DFT results

We ran MACE-MPA-0 (machine-learned potential) on CsKPdC2 in P3m1 and found that its mean atomic volume is 27.3 Å^3/atom.